{"compound": "indium monobismuthide", "space_group": "#129", "method": "r²SCAN+rVV10", "depth of a free layer's highest filled level below the vacuum's [eV]": 4.22, "step in the vacuum level across a free layer [eV]": 0.00, "calculated excess of a free layer's band gap over the crystal's [eV]": 0.00, "net moment of a free layer [μB per nm²]": 0, "exfoliation energy [meV/Å²]": 33.1}
{"compound": "CdI2-type iridium ditelluride", "method": "r²SCAN+rVV10", "depth of a free layer's highest filled level below the vacuum's [eV]": 5.13, "step in the vacuum level across a free layer [eV]": 0.00, "calculated excess of a free layer's band gap over the crystal's [eV]": 0.00, "net moment of a free layer [μB per nm²]": 0, "exfoliation energy [meV/Å²]": 47.4}